O8 Ti3 Zn2 in R$\bar{3}$m, Zn$_{\mathrm{Ti}}^{0}$ defect, calculated in a cell of 26 atoms by PBEsol (remark: doubtful: the moment doesn't fit the electron count, so bands are partly filled on this k-mesh) → total magnetization of the cell 1.839 μ_B, largest on-site spin moment 0.258 μ_B
O8 Si2 Ta1 Y1 in I$\bar{4}$, V$_{\mathrm{Si}}^{0}$ defect (site 1 of 2), calculated in a cell of 24 atoms by r2SCAN → total magnetization of the cell 4 μ_B, largest on-site spin moment 0.672 μ_B